First-principles data

r2SCAN ΔSCF on r2SCAN+rVV10 geometries predicts that a Ta atom (in Cl5Ta; bonded to 5 Cl, and to O of the surface) of reacted TaCl5 (inserted into a surface Si-O bond) on dried a-SiO<sub>2</sub> with strained, exposed Si atoms and 1.4 free OH groups per nm² (at a coverage of 0.69/nm²) (remark: not checked against measurements; one small patch, and a learned potential made the glass; the surface is metastable, as it has a lower form; other products may be lower; less sure for a transition metal in a compound) has a Ta 4f7/2 CLS relative to Ta coordinated to 5 Cl in an isolated TaCl<sub>5</sub> molecule of -1.08 eV, a Ta 4f7/2 CLS in the initial-state approximation, relative to Ta bonded to 5 Cl in an isolated TaCl<sub>5</sub> molecule of -0.30 eV and a final-state contribution to the Ta 4f7/2 core-level shift relative to Ta bonded to 5 Cl in gas-phase TaCl<sub>5</sub> of -0.78 eV.
ωB97X-D3(BJ) predicts that the gas-phase ligand exchange RuCp2 + Al(CH3)3 → Ru(CH3)Cp + Al(CH3)2Cp has a length of the newly formed Ru–C bond in the first product of 2.05 angstrom, a Mayer bond order of the new Ru-C bond in the first product of 0.94, a q_Ru (Hirshfeld, product 1) of 0.37 e, an Al-C bond length in the second product (bond formed by the reaction) of 2.26 angstrom, an Al-C Mayer BO (bond formed, product 2) of 1.88 and a Hirshfeld charge at the Al center of the second product of 0.50 e.
rev-vdW-DF2//r2SCAN+rVV10 gives the reaction [C2H3O2]* + Mo(PhEt)2 → [C2H3O2]Mo(PhEt)* + PhEt (Mo(PhEt)2 = bis(ethylbenzene)molybdenum) at a full inhibitor layer of acetic acid (bound by AcOH + OH* → C2H3O2* + H2O; 5.4 per nm²), less one molecule per cell, on a-Al<sub>2</sub>O<sub>3</sub> slab with 7.2 surface OH per nm² (supercell area of 1.11 nm²) (remark: not checked against measurements; one patch of a glass that a learned potential made; the reference layer relaxed to a lower form; the slab has a lower form) an overall reaction energy, separated reactants to separated products of 1.19 eV.
HSE06 (partly with r2SCAN force constants) + T-matrix and Boltzmann transport gives a hydrogen-for-arsenic substitution in cubic gallium arsenide (charge state -2, off-site H (interstitial–vacancy-like), free-carrier scattering neglected, defect concentration 1×10²⁰ cm⁻³) (remark: the same calculation in r2SCAN missed its lab check on dopants that give free carriers; the defect's scattering is probably a little low; may not be converged in the phonon mesh; from a small supercell, whose images affect the defect strongly; rough, as an atom is too loosely held to be harmonic) a κ<sub>lat</sub> at 300 K with boundary scattering (L = 20 nm) of 4.38 W/mK, a κ<sub>lat</sub> at 300 K with boundary scattering (L = 100 nm) of 6.67 W/mK and a κ<sub>lat</sub> at 300 K with boundary scattering (L = 1000 nm) of 8.07 W/mK.
HSE06 (relaxed in HSE06) + transition-state theory with r2SCAN prefactors predicts that an O vacancy in amorphous In-Ga-Zn oxide (In:Ga:Zn = 2:1:3) (mean over sites) (remark: a learned potential made the glass; not checked against measurements) has a log10(rate/s⁻¹) at T = 100 °C, vacancy migration by the lowest-barrier single hop, charge +2 of 5.5, a log10(rate/s⁻¹) at T = 250 °C, vacancy migration by the lowest-barrier single hop, charge +2 of 7.7 and a log10(rate/s⁻¹) at T = 400 °C, vacancy migration by the lowest-barrier single hop, charge +2 of 8.8.
scalar-relativistic Hartree-Fock gives an isolated pair of neutral Co and Xe atoms (lowest electronic state found, head-on collision, by centre-of-mass energy) (remark: not checked against measurements) a closest-approach distance at 3000 eV of 0.4515 angstrom.
r2SCAN+rVV10 predicts that Al6/Pt(111) (minimum-energy surface-parallel geometry) has a shortest Al-Al bond length in the cluster of 2.77 angstrom, a distance to the nearest surface Pt atom of 2.40 angstrom, a Q<sub>Bader</sub> of the cluster of 8.27 e, a μ<sub>spin</sub>(cluster), Hirshfeld of 0.0 μB and a metal–support adhesion energy of the whole cluster, with the free cluster held in its adsorbed shape (positive if bound) of 22.12 eV.
PBEsol ΔSCF on r2SCAN+rVV10 geometries predicts that a surface O atom (bonded to 2 Zr, and to Hf of the adsorbate; 0.1 Å above the adsorbate-free surface's top heavy atom) beside the adsorbed product of the step HfCl4 → HfCl3* + Cl* on ZrO<sub>2</sub>(-111) (monoclinic, clean surface) (at a coverage of 0.75/nm²) (remark: its lab check passed, but had no case like this; the product may have lower forms) has an O 1s core-electron binding energy (CEBE) from the adsorbate-free substrate's vacuum level on a scale anchored to one measured line of 535.55 eV and a ΔE<sub>B</sub>(O 1s) relative to the substrate line of 0.21 eV.
r2SCAN meta-GGA gives a silicon-for-hafnium substitution in monoclinic hafnia (spin magnetic moments of 1 and 0 μB in charge states +1 and 0, respectively) a configuration-coordinate difference ΔQ between the q = +1 and q = 0 equilibrium geometries of 3.04 amu^½ Å and a maximum displacement of any atom between the q = +1 and q = 0 geometries of 0.25 angstrom.
DFT (PBEsol) gives RuAl (CsCl prototype), Σ3 (112)[1-10] symmetric tilt grain boundary, Mg on Al site (area per solute atom of 0.87 nm²) (remark: not checked against measurements) a Rice-Wang strengthening energy per solute atom (positive = strengthening, negative = embrittling), solute in its most stable site on either fracture surface of -0.76 eV.
HSE06-D3//r2SCAN+rVV10 predicts that Ta(NMe2)5 adsorbed on Si(110), with one H on each top Si atom (adsorbed as the whole molecule, 0.80 per square nanometre) (remark: not checked against measurements) has an adsorption energy (negative if bound) of -0.79 eV.
r2SCAN-D4/SMD//B3LYP-D4 predicts that the aqueous cleavage of the Si-N bond of Si(NHSiH3)2F-NHSiH3 (a cluster model of silicon nitride) by water (helped by NH4⁺) (3 further explicit waters, etchant at 1 mol/L, an alternative to the lowest path found, associative path) (remark: this method missed its lab check; ωB97M-V's Si-N barriers are far below those from measured etch rates) has a Gibbs free energy barrier at 25 °C (largest rise from the reactants or any preceding minimum) of 55.9 kJ/mol.